RuCoSi4 (space group P4/mmm) was studied in SCAN, where its DOS near E$_{F}$ (about ±0.2 eV) equals 0.385 states/eV per atom. Within PBE+D3(BJ), AgAlO$_{2}$ (space group P4/mmm) (remark: doubtful) is found to have a DOS near E$_{F}$ (about ±0.2 eV) of 0.135 states/eV per atom. Within LDA, Ag$_{2}$AsBaP (space group I4mm) (at the lattice parameters of BaCu$_{2}$PAs) is found to have a DOS near E$_{F}$ (about ±0.2 eV) of 0.445 states/eV per atom. ReW (space group Pm$\bar{3}$m) was studied in PBEsol, where its DOS near E$_{F}$ (about ±0.2 eV) equals 0.853 states/eV per atom, its average Fermi velocity equals 6.385 10⁵ m/s, its ħω_p (directional average) equals 8.644 eV and its orientation-averaged ρλ product equals 4.854 10⁻¹⁶ Ω m².